{"compound": "La2Pt5Si2", "space_group": "P4/mmm", "system": "fixed Y2Pt5Si2 cell", "method": "PET-OMat-S (machine-learned potential)", "elastic modulus C44 [GPa]": 80.11, "Poisson's ratio νH in the Hill approximation": 0.366, "aggregate compressional wave velocity VP [km/s]": 4.401, "shear sound speed (polycrystalline) [km/s]": 2.020, "θD^el [K]": 261.6}
{"compound": "TiGe2O6", "space_group": "P-31m", "method": "MACE-MPA-0 (machine-learned potential)", "elastic modulus C44 [GPa]": 142.3, "Poisson's ratio νH in the Hill approximation": 0.255, "aggregate compressional wave velocity VP [km/s]": 8.280, "shear sound speed (polycrystalline) [km/s]": 4.745, "θD^el [K]": 729.8}
{"compound": "HfNi7", "space_group": "P-6m2", "method": "r2SCAN", "remark": "doubtful", "elastic modulus C44 [GPa]": 56.32, "Poisson's ratio νH in the Hill approximation": 0.358, "aggregate compressional wave velocity VP [km/s]": 5.190, "shear sound speed (polycrystalline) [km/s]": 2.440, "θD^el [K]": 361.1}
{"compound": "Co5Pd2Ni", "space_group": "R3m", "method": "EAM (force field)", "elastic modulus C44 [GPa]": 52.10, "Poisson's ratio νH in the Hill approximation": 0.346, "aggregate compressional wave velocity VP [km/s]": 5.090, "shear sound speed (polycrystalline) [km/s]": 2.468, "θD^el [K]": 358.1}
{"compound": "V2AlN", "space_group": "P6_3/mmc", "method": "PET-OMat-S (machine-learned potential)", "elastic modulus C44 [GPa]": 119.7, "Poisson's ratio νH in the Hill approximation": 0.228, "aggregate compressional wave velocity VP [km/s]": 7.816, "shear sound speed (polycrystalline) [km/s]": 4.640, "θD^el [K]": 671.8}
{"compound": "CaPdP", "space_group": "P6_3/mmc", "method": "MACE-MPA-0 (machine-learned potential)", "elastic modulus C44 [GPa]": 32.14, "Poisson's ratio νH in the Hill approximation": 0.322, "aggregate compressional wave velocity VP [km/s]": 4.916, "shear sound speed (polycrystalline) [km/s]": 2.517, "θD^el [K]": 309.1}
{"compound": "Ca3Cu2Cd2P4", "space_group": "P-3m1", "system": "fixed Ca3Cu2Zn2P4 cell", "method": "PBEsol", "elastic modulus C44 [GPa]": 52.68, "Poisson's ratio νH in the Hill approximation": 0.264, "aggregate compressional wave velocity VP [km/s]": 5.837, "shear sound speed (polycrystalline) [km/s]": 3.304, "θD^el [K]": 415.7}
{"compound": "Ni4Al", "space_group": "I4/m", "method": "EAM (force field)", "elastic modulus C44 [GPa]": 78.21, "Poisson's ratio νH in the Hill approximation": 0.318, "aggregate compressional wave velocity VP [km/s]": 5.217, "shear sound speed (polycrystalline) [km/s]": 2.693, "θD^el [K]": 394.4}
{"compound": "Pd2Ag", "space_group": "I4/mmm", "method": "PET-OMat-S (machine-learned potential)", "elastic modulus C44 [GPa]": 65.42, "Poisson's ratio νH in the Hill approximation": 0.349, "aggregate compressional wave velocity VP [km/s]": 4.205, "shear sound speed (polycrystalline) [km/s]": 2.023, "θD^el [K]": 268.4}
{"compound": "GaFe", "space_group": "Pm-3m", "method": "MACE-MPA-0 (machine-learned potential)", "elastic modulus C44 [GPa]": 91.60, "highest phonon frequency at q = 0 for the cell used in the calculation [1/cm]": 224.4, "Poisson's ratio νH in the Hill approximation": 0.380, "aggregate compressional wave velocity VP [km/s]": 4.260, "shear sound speed (polycrystalline) [km/s]": 1.877, "θD^el [K]": 271.9}
{"compound": "LaYSbAs", "space_group": "R3m", "method": "PET-OMAD-S (machine-learned potential)", "elastic modulus C44 [GPa]": 52.13, "Poisson's ratio νH in the Hill approximation": 0.283, "aggregate compressional wave velocity VP [km/s]": 4.122, "shear sound speed (polycrystalline) [km/s]": 2.266, "θD^el [K]": 245.5}
{"compound": "Mn2CrSiS6", "space_group": "R3", "method": "SevenNet-0 (machine-learned potential)", "elastic modulus C44 [GPa]": 46.35, "Poisson's ratio νH in the Hill approximation": 0.315, "aggregate compressional wave velocity VP [km/s]": 5.100, "shear sound speed (polycrystalline) [km/s]": 2.652, "θD^el [K]": 358.6}
{"compound": "cerium monosulfide", "space_group": "Fm-3m", "method": "r2SCAN", "elastic modulus C44 [GPa]": 34.12, "Poisson's ratio νH in the Hill approximation": 0.241, "aggregate compressional wave velocity VP [km/s]": 5.170, "shear sound speed (polycrystalline) [km/s]": 3.021, "θD^el [K]": 350.9}
{"compound": "Zr4C3O", "space_group": "R-3m", "method": "SevenNet-0 (machine-learned potential)", "elastic modulus C44 [GPa]": 101.0, "Poisson's ratio νH in the Hill approximation": 0.302, "aggregate compressional wave velocity VP [km/s]": 7.385, "shear sound speed (polycrystalline) [km/s]": 3.935, "θD^el [K]": 557.7}
{"compound": "ScInSe2", "space_group": "R-3m", "method": "SevenNet-0 (machine-learned potential)", "elastic modulus C44 [GPa]": 16.70, "Poisson's ratio νH in the Hill approximation": 0.298, "aggregate compressional wave velocity VP [km/s]": 3.511, "shear sound speed (polycrystalline) [km/s]": 1.882, "θD^el [K]": 210.8}
{"compound": "Sc4PSe3", "space_group": "I4/mmm", "method": "SevenNet-0 (machine-learned potential)", "elastic modulus C44 [GPa]": 23.11, "Poisson's ratio νH in the Hill approximation": 0.312, "aggregate compressional wave velocity VP [km/s]": 5.239, "shear sound speed (polycrystalline) [km/s]": 2.736, "θD^el [K]": 334.4}
{"compound": "Ti4RuAlC2", "space_group": "P-6m2", "method": "PET-OMat-S (machine-learned potential)", "elastic modulus C44 [GPa]": 39.16, "Poisson's ratio νH in the Hill approximation": 0.314, "aggregate compressional wave velocity VP [km/s]": 6.872, "shear sound speed (polycrystalline) [km/s]": 3.579, "θD^el [K]": 502.4}
{"compound": "LiTiRhPb", "space_group": "F-43m", "method": "r2SCAN", "elastic modulus C44 [GPa]": 62.17, "Poisson's ratio νH in the Hill approximation": 0.337, "aggregate compressional wave velocity VP [km/s]": 4.476, "shear sound speed (polycrystalline) [km/s]": 2.221, "θD^el [K]": 294.2}
{"compound": "Y3Au2Pd3", "space_group": "P-62m", "method": "PET-OMat-S (machine-learned potential)", "elastic modulus C44 [GPa]": 36.69, "Poisson's ratio νH in the Hill approximation": 0.375, "aggregate compressional wave velocity VP [km/s]": 3.661, "shear sound speed (polycrystalline) [km/s]": 1.638, "θD^el [K]": 198.2}
{"compound": "SrPt2SiGe", "space_group": "I4mm", "method": "MACE-MPA-0 (machine-learned potential)", "elastic modulus C44 [GPa]": 32.08, "Poisson's ratio νH in the Hill approximation": 0.403, "aggregate compressional wave velocity VP [km/s]": 3.116, "shear sound speed (polycrystalline) [km/s]": 1.259, "θD^el [K]": 157.6}
{"compound": "Ca2Sc3GaB4O14", "space_group": "R3", "method": "SevenNet-0 (machine-learned potential)", "elastic modulus C44 [GPa]": 11.14, "Poisson's ratio νH in the Hill approximation": 0.381, "aggregate compressional wave velocity VP [km/s]": 6.657, "shear sound speed (polycrystalline) [km/s]": 2.922, "θD^el [K]": 395.2}
{"compound": "Zr3Sb4", "space_group": "I4/mmm", "method": "PET-OMAD-S (machine-learned potential)", "elastic modulus C44 [GPa]": 61.73, "Poisson's ratio νH in the Hill approximation": 0.217, "aggregate compressional wave velocity VP [km/s]": 4.500, "shear sound speed (polycrystalline) [km/s]": 2.706, "θD^el [K]": 315.1}
{"compound": "ErCuGe", "space_group": "P6_3/mmc", "method": "PET-OMat-S (machine-learned potential)", "elastic modulus C44 [GPa]": 63.11, "Poisson's ratio νH in the Hill approximation": 0.233, "aggregate compressional wave velocity VP [km/s]": 4.374, "shear sound speed (polycrystalline) [km/s]": 2.580, "θD^el [K]": 320.6}
{"compound": "TiGeSe", "space_group": "P4/nmm", "method": "PET-OMAD-S (machine-learned potential)", "elastic modulus C44 [GPa]": 67.92, "Poisson's ratio νH in the Hill approximation": 0.243, "aggregate compressional wave velocity VP [km/s]": 5.515, "shear sound speed (polycrystalline) [km/s]": 3.212, "θD^el [K]": 416.2}